DFT results

- amorphous SiO$_{2}$ with 4.1×10¹⁴ OH/cm², reaction OH* + MeSO3H → O3SMe* + H2O (MeSO3H = methanesulfonic acid), 1.45 nm² cell, gas at 10 Pa: transition-state theory on ωB97M-V//r2SCAN+rVV10 (remark: not checked against measurements; one patch of a glass that a learned potential made; the slab has a lower form) Arrhenius activation energy for desorption of the gaseous product at 250 °C 0.31 eV, log10(k$_{des}$/s⁻¹) of the gaseous product at 250 °C 12.0